DFT results

Formula & Space group & Method & Remark & Result \\
\hline
RuO3 & P-1, No. 2 & r2SCAN+rVV10 & the magnetic order is undecided & maximum on-site magnetic moment 0.81 μ_B; magnetization 0.00 T; energetic preference for ferromagnetism over the lowest-lying alternative ordering 0.0 meV per magnetic atom \\
Y6Al2O & Fm-3m, No. 225 & r2SCAN meta-GGA & - & maximum on-site magnetic moment 0.07 μ_B; magnetization 0.00 T; Fermi-level spin polarization magnitude 0.00 % \\